Computed values

HSE06@PBE predicts that mercury dibromide (HgBr$_2$) (space group No. 36) (at 1.5 GPa) has a computed band gap of 2.88 eV. Experiment gives HgBr2 (Cmc21) at ambient pressure a band gap of 3.5 eV (end member of Hg(Br,I)2 series).
RS-DDH gives Li$_2$SnBr$_6$ (space group No. 162) a computed band gap of 3.47 eV.
LDA predicts that CrTaNbN$_3$ (space group No. 156) has a computed band gap of 0.00 eV.
rVV10 gives CCl$_3$F$_3$Ge (space group No. 12) (on the lattice of CCl3F3Si) a computed band gap of 4.09 eV.
evGW0@r2SCAN predicts that Pb$_3$CdS$_2$Se$_2$ (space group No. 160) has a computed band gap of 0.99 eV.
LDA gives Ca$_6$Cd$_2$N (space group No. 225) a computed band gap of 0.00 eV.
r2SCAN predicts that HfZrCu$_2$Ga$_2$ (space group No. 187) (-0.5% uniaxial strain along [0001]) has a computed band gap of 0.00 eV.
HSE06 gives Hf$_2$ZrTiO$_8$ (space group No. 12) a computed band gap of 4.13 eV.